Q: What does hybrid DFT (HSE06) give for Y on In's site in bixbyite In2O3 [Ia-3] (charge +1, spin 1/2, on the In site with 6 O at a mean 2.19 Å, about C2 symmetry, nucleus: O with 3 In at 2.15 to 2.26 Å, with the most spin, mean of 2 alike)?
A: The ¹⁷O HFC principal value A<sub>ii</sub> (lowest in magnitude) is 29.7 MHz, the ¹⁷O HFC principal value A<sub>ii</sub> (second largest in magnitude) is 30.5 MHz, the ¹⁷O HFC principal value A<sub>ii</sub> (greatest in magnitude) is -190 MHz and the core-polarization contribution to the ¹⁷O isotropic hyperfine coupling constant is 64.3 MHz.

Q: What does transition-state theory on rev-vdW-DF2//r²SCAN+rVV10 give for the etch step (*N)2(*NH)Si(OH) + HF(g) + H2O(g) → (*N)2(*NH)SiF + H2O(g) + H2O(g) (HF replacing OH, with H2O as the proton's relay) on (0001)-oriented β-Si<sub>3</sub>N<sub>4</sub> covered by NH<sub>2</sub> and NH species at respective areal densities of 6.0 and 6.0 per nm² (1.50 nm² slab model) (remark: r2SCAN+rVV10 missed its lab check on barriers; a higher saddle may lie on the way)?
A: The base-10 logarithm of the first-order rate constant in s⁻¹ for reaction of the adsorbed reactant at 25 °C is -15.1, the base-10 logarithm of the first-order rate constant in s⁻¹ for reaction of the adsorbed reactant at 250 °C is -3.7 and the base-10 logarithm of the first-order rate constant in s⁻¹ for reaction of the adsorbed reactant at 600 °C is 2.3.